Simulation summary

Ba₅Bi₂O₁₀ (barium bismuth oxide) in Cc, monoclinic, self-trapped hole (STH)
functional: r2SCAN
polaron self-trapping energy: 0.76 eV
energy level above the valence band maximum: 1.49 eV
lattice deformation energy: 0.73 eV

potassium metaphosphate in P2₁/c, monoclinic, self-trapped hole (STH)
functional: r2SCAN
polaron self-trapping energy: 1.29 eV
energy level above the valence band maximum: 2.94 eV
lattice deformation energy: 1.65 eV

double perovskite MoZnBa₂O₆, small electron polaron
functional: r2SCAN
polaron self-trapping energy: 0.36 eV
energy level below the conduction band minimum: 1.18 eV
lattice deformation energy: 0.82 eV

Sr₂CN₂Cl₂ in C2/m, monoclinic, small electron polaron
functional: r2SCAN
polaron self-trapping energy: 0.72 eV
energy level below the conduction band minimum: 3.05 eV
lattice deformation energy: 2.33 eV
activation energy for hopping: 0.72 eV

Bi₃InSn₂Se₈ (bismuth indium tin selenide) in C2/m, monoclinic, self-trapped hole (STH)
functional: r²SCAN+rVV10
remark: no self-trapped carrier was found
polaron self-trapping energy: 0.00 eV

strontium aluminum niobate in Fm3̄m, cubic, small electron polaron
functional: r2SCAN
polaron self-trapping energy: 0.37 eV
energy level below the conduction band minimum: 1.26 eV
lattice deformation energy: 0.89 eV

iodine trichloride in P2₁/c, monoclinic, self-trapped hole (STH)
functional: r²SCAN+rVV10
polaron self-trapping energy: 0.30 eV
energy level above the valence band maximum: 0.98 eV
lattice deformation energy: 0.68 eV
activation energy for hopping: 0.16 eV

dithorium oxide phosphate in Cmce, orthorhombic, self-trapped hole (STH)
functional: r2SCAN
polaron self-trapping energy: 1.14 eV
energy level above the valence band maximum: 2.75 eV
lattice deformation energy: 1.61 eV
activation energy for hopping: 0.58 eV

ordered Ga₀.₈Al₀.₂Sb in R3m, rhombohedral, self-trapped hole (STH)
functional: r²SCAN+rVV10
remark: no self-trapped carrier was found
polaron self-trapping energy: 0.00 eV

CdZn3S4 in P-43m, self-trapped hole
functional: r2SCAN
remark: no self-trapped carrier was found
polaron self-trapping energy: 0.00 eV

palladium diselenide in P2₁/c, monoclinic, self-trapped hole (STH)
functional: r²SCAN+rVV10
remark: no self-trapped carrier was found
polaron self-trapping energy: 0.00 eV

Ga4SnO7 in Pmn21, self-trapped hole
functional: r2SCAN
polaron self-trapping energy: 0.60 eV
energy level above the valence band maximum: 1.50 eV
lattice deformation energy: 0.90 eV
activation energy for hopping: 0.22 eV

RbZn2(HPO4)(PO4) in P-1, self-trapped electron
functional: r2SCAN
polaron self-trapping energy: 0.25 eV
energy level below the conduction band minimum: 2.48 eV
lattice deformation energy: 2.23 eV

BiGaTe (bismuth gallium telluride) in Cm, monoclinic, small electron polaron
functional: r²SCAN+rVV10
remark: no self-trapped carrier was found
polaron self-trapping energy: 0.00 eV

KLaS2 in R-3m, self-trapped electron
functional: r²SCAN+rVV10
remark: no self-trapped carrier was found
polaron self-trapping energy: 0.00 eV

cadmium diarsenide in I4₁22, tetragonal, small electron polaron
functional: r²SCAN+rVV10
remark: no self-trapped carrier was found
polaron self-trapping energy: 0.00 eV

In₃PO₄ in P6₃, hexagonal, small electron polaron
functional: r2SCAN
remark: no self-trapped carrier was found
polaron self-trapping energy: 0.00 eV

calcium oxalate in Pmna, orthorhombic, small electron polaron
functional: r2SCAN
remark: the carrier may be free
polaron self-trapping energy: 1.24 eV
energy level below the conduction band minimum: 2.54 eV
lattice deformation energy: 1.30 eV

Ti2RhIrAs2 in Pm, self-trapped hole
functional: r2SCAN
remark: no self-trapped carrier was found
polaron self-trapping energy: 0.00 eV

NaYRuH6 in F-43m, self-trapped electron
functional: r2SCAN
remark: no self-trapped carrier was found
polaron self-trapping energy: 0.00 eV

ordered ZrSe₀.₅S₁.₅ in C2/m, monoclinic, small electron polaron
functional: r²SCAN+rVV10
remark: no self-trapped carrier was found
polaron self-trapping energy: 0.00 eV

yttrium carbodiimide in R3̄c, rhombohedral, self-trapped hole (STH)
functional: r2SCAN
polaron self-trapping energy: 0.54 eV
energy level above the valence band maximum: 1.34 eV
lattice deformation energy: 0.80 eV
activation energy for hopping: 0.27 eV

Cs(NH3)NH2 in Pnma, self-trapped electron
functional: r2SCAN
remark: no self-trapped carrier was found
polaron self-trapping energy: 0.00 eV

lithium hexafluorotantalate in R3̄, rhombohedral, small electron polaron
functional: r2SCAN
polaron self-trapping energy: 1.37 eV
energy level below the conduction band minimum: 2.86 eV
lattice deformation energy: 1.49 eV
activation energy for hopping: 0.47 eV